* K2La2Hf3O10 in I4/mmm: DFT (PBE) mean electron effective mass 1.56 electron masses